First-principles data

Within GGA-PBE, the neutral O vacancy (3-fold site) in TiO<sub>2</sub> (Pnma) (24-atom host supercell, O-rich regime) is found to have a defect formation energy of 5.1 eV.